Computed values

m-HfO₂, Y atom occupying a Hf lattice site next to a Sr atom occupying a Hf lattice site
functional: PBE0
complex binding energy (Sr_Hf[2−] + Y_Hf[−] -> (Sr_Hf-Y_Hf)[3−], positive = bound): -0.35 eV